Task: estimate the DFT-r2SCAN result for In4Rh2Y3 (P-6).
Answer: electron occupation of the 4d subshell per yttrium atom 2.0, centre of gravity of the occupied Y 4d states with respect to the Fermi energy -2.16 eV, electron occupation of the 4d subshell per rhodium atom 8.4, centre of gravity of the occupied Rh 4d states with respect to the Fermi energy -2.23 eV, electron occupation of the 5s subshell per indium atom 1.1 and centre of gravity of the occupied In 5s states with respect to the Fermi energy -5.87 eV

Q: What does r2SCAN+U give for PuCdF5 (C2/c)?
A: The electron occupation of the 4d subshell per cadmium atom is 9.9, the Cd 4d-band center vs. VBM (occupied states) is -8.05 eV, the electron occupation of the 6d subshell per plutonium atom is 0.9, the Pu 6d-band center vs. VBM (occupied states) is -5.61 eV, the electron occupation of the 5f subshell per plutonium atom is 5.2 and the Pu 5f-band center vs. VBM (occupied states) is -0.41 eV.

Task: estimate the DFT-r2SCAN result for Al2GaIr2NiZr3 (Amm2).
Answer: electron occupation of the 4s subshell per gallium atom 1.2, centre of gravity of the occupied Ga 4s states with respect to the Fermi energy -6.99 eV, electron occupation of the 4p subshell per gallium atom 2.4, centre of gravity of the occupied Ga 4p states with respect to the Fermi energy -3.12 eV, electron occupation of the 3p subshell per aluminum atom 2.3 and centre of gravity of the occupied Al 3p states with respect to the Fermi energy -3.16 eV

Q: What does DFT-r2SCAN give for La2O2(CN2) (P-3m1)?
A: The electron occupation of the 2p subshell per oxygen atom is 4.7, the O 2p-band center vs. VBM (occupied states) is -1.65 eV, the electron occupation of the 2p subshell per nitrogen atom is 3.9 and the N 2p-band center vs. VBM (occupied states) is -2.58 eV.

Task: estimate the DFT-r2SCAN result for Ba2Ag3ZnAl4 (P-4m2).
Answer: electron occupation of the 5p subshell per barium atom 6.0, centre of gravity of the occupied Ba 5p states with respect to the Fermi energy -13.37 eV, electron occupation of the 4d subshell per silver atom 9.8, centre of gravity of the occupied Ag 4d states with respect to the Fermi energy -5.31 eV, electron occupation of the 3d subshell per zinc atom 10 and centre of gravity of the occupied Zn 3d states with respect to the Fermi energy -7.33 eV

Task: estimate the r2SCAN+U result for CaV4O8 (C2/m).
Answer: electron occupation of the 3d subshell per vanadium atom 3.0, centre of gravity of the occupied V 3d states with respect to the Fermi energy -3.62 eV, electron occupation of the 2p subshell per oxygen atom 5.0 and centre of gravity of the occupied O 2p states with respect to the Fermi energy -4.69 eV

Q: What does DFT-r2SCAN give for YLaSb2O8 (I-4)?
A: The electron occupation of the 5d subshell per lanthanum atom is 1.1, the La 5d-band center vs. VBM (occupied states) is -2.45 eV, the electron occupation of the 4f subshell per lanthanum atom is 0.2, the La 4f-band center vs. VBM (occupied states) is -1.48 eV, the electron occupation of the 4d subshell per yttrium atom is 1.1 and the Y 4d-band center vs. VBM (occupied states) is -2.43 eV.

Task: estimate the DFT-r2SCAN result for Hf4CuSi (P4/mcc).
Answer: electron occupation of the 5d subshell per hafnium atom 3.1, centre of gravity of the occupied Hf 5d states with respect to the Fermi energy -1.63 eV, electron occupation of the 3d subshell per copper atom 9.6, centre of gravity of the occupied Cu 3d states with respect to the Fermi energy -3.66 eV, electron occupation of the 3p subshell per silicon atom 3.0 and centre of gravity of the occupied Si 3p states with respect to the Fermi energy -3.31 eV

Q: What does DFT-r2SCAN give for LaPt3As (I4mm)?
A: The electron occupation of the 4s subshell per arsenic atom is 1.5, the centre of gravity of the occupied As 4s states with respect to the Fermi energy is -12.48 eV, the electron occupation of the 4p subshell per arsenic atom is 3.4 and the centre of gravity of the occupied As 4p states with respect to the Fermi energy is -5.19 eV.

Q: What does DFT-r2SCAN give for YRh3Sn2 (P6mm)?
A: The electron occupation of the 4d subshell per yttrium atom is 1.8, the centre of gravity of the occupied Y 4d states with respect to the Fermi energy is -2.71 eV, the electron occupation of the 4d subshell per rhodium atom is 8.5, the centre of gravity of the occupied Rh 4d states with respect to the Fermi energy is -2.54 eV, the electron occupation of the 5s subshell per tin atom is 1.3 and the centre of gravity of the occupied Sn 5s states with respect to the Fermi energy is -8.28 eV.

Q: What does DFT-r2SCAN give for BaHf(PO4)2 (P-3)?
A: The electron occupation of the 5p subshell per barium atom is 6.0, the Ba 5p-band center vs. VBM (occupied states) is -10.23 eV, the electron occupation of the 5d subshell per hafnium atom is 1.7, the Hf 5d-band center vs. VBM (occupied states) is -4.16 eV, the electron occupation of the 3p subshell per phosphorus atom is 1.0 and the P 3p-band center vs. VBM (occupied states) is -4.83 eV.

Task: estimate the r2SCAN+U result for SnCrF4 (C2/c).
Answer: electron occupation of the 3d subshell per chromium atom 4.3, Cr 3d-band center vs. VBM (occupied states) -1.50 eV, electron occupation of the 5s subshell per tin atom 1.9, Sn 5s-band center vs. VBM (occupied states) -5.09 eV, electron occupation of the 5p subshell per tin atom 0.7 and Sn 5p-band center vs. VBM (occupied states) -6.56 eV

Q: What does DFT-r2SCAN give for Ti2Ni9Ge (P4/mmm)?
A: The electron occupation of the 3d subshell per titanium atom is 2.9, the centre of gravity of the occupied Ti 3d states with respect to the Fermi energy is -2.92 eV, the electron occupation of the 3d subshell per nickel atom is 8.9, the centre of gravity of the occupied Ni 3d states with respect to the Fermi energy is -2.21 eV, the electron occupation of the 4s subshell per germanium atom is 1.5 and the centre of gravity of the occupied Ge 4s states with respect to the Fermi energy is -9.98 eV.

Q: What does DFT-r2SCAN give for Y2TeO6 (P321)?
A: The electron occupation of the 4d subshell per yttrium atom is 1.1, the Y 4d-band center vs. VBM (occupied states) is -2.42 eV, the electron occupation of the 5s subshell per tellurium atom is 0.7, the Te 5s-band center vs. VBM (occupied states) is -8.68 eV, the electron occupation of the 5p subshell per tellurium atom is 1.2 and the Te 5p-band center vs. VBM (occupied states) is -4.87 eV.

Task: estimate the DFT-r2SCAN result for Lu2GeO5 (P2_1/c).
Answer: electron occupation of the 5d subshell per lutetium atom 1.2, Lu 5d-band center vs. VBM (occupied states) -2.62 eV, electron occupation of the 4f subshell per lutetium atom 14, Lu 4f-band center vs. VBM (occupied states) -1.52 eV, electron occupation of the 4s subshell per germanium atom 0.5 and Ge 4s-band center vs. VBM (occupied states) -6.75 eV

Task: estimate the DFT-r2SCAN result for Ag6BaSb2 (P4/mmm).
Answer: electron occupation of the 5p subshell per antimony atom 4.2 and centre of gravity of the occupied Sb 5p states with respect to the Fermi energy -2.63 eV

Q: What does DFT-r2SCAN give for CaC4O4 (I41/amd)?
A: The electron occupation of the 2p subshell per carbon atom is 2.3, the C 2p-band center vs. VBM (occupied states) is -4.40 eV, the electron occupation of the 2p subshell per oxygen atom is 4.8 and the O 2p-band center vs. VBM (occupied states) is -2.53 eV.

Q: What does DFT-r2SCAN give for Ga4Co4Ba3 (I-42m)?
A: The electron occupation of the 4p subshell per gallium atom is 2.7 and the centre of gravity of the occupied Ga 4p states with respect to the Fermi energy is -1.88 eV.

Task: estimate the r2SCAN+U result for TbCu(SO4)(OH)3 (Pnma).
Answer: electron occupation of the 3p subshell per sulfur atom 1.2, S 3p-band center vs. VBM (occupied states) -6.66 eV, electron occupation of the 2p subshell per oxygen atom 5.0 and O 2p-band center vs. VBM (occupied states) -3.48 eV

Task: estimate the r2SCAN+rVV10 result for Pb2Cs3I2Cl5 (I4/mmm).
Answer: electron occupation of the 5p subshell per cesium atom 6.0, Cs 5p-band center vs. VBM (occupied states) -7.82 eV, electron occupation of the 6s subshell per lead atom 1.9, Pb 6s-band center vs. VBM (occupied states) -6.71 eV, electron occupation of the 6p subshell per lead atom 1.4 and electron occupation of the 5p subshell per iodine atom 5.6

Q: What does DFT-r2SCAN give for Ir5Ce2B2 (R-3m)?
A: The electron occupation of the 2p subshell per boron atom is 2.5 and the centre of gravity of the occupied B 2p states with respect to the Fermi energy is -5.02 eV.

Q: What does DFT-r2SCAN give for SnPdNi (P2_1/m)?
A: The electron occupation of the 5p subshell per tin atom is 2.7 and the centre of gravity of the occupied Sn 5p states with respect to the Fermi energy is -3.90 eV.

Q: What does r2SCAN+rVV10 give for NaSCN·2H2O (C2/c)?
A: The electron occupation of the 2p subshell per carbon atom is 2.1, the C 2p-band center vs. VBM (occupied states) is -3.78 eV, the electron occupation of the 2p subshell per oxygen atom is 5.0, the O 2p-band center vs. VBM (occupied states) is -4.45 eV, the electron occupation of the 2p subshell per nitrogen atom is 3.7 and the N 2p-band center vs. VBM (occupied states) is -3.04 eV.

Task: estimate the DFT-r2SCAN result for Ag2LiF4 (Fddd).
Answer: electron occupation of the 4d subshell per silver atom 9.6, centre of gravity of the occupied Ag 4d states with respect to the Fermi energy -2.21 eV, electron occupation of the 2p subshell per fluorine atom 5.7 and centre of gravity of the occupied F 2p states with respect to the Fermi energy -3.84 eV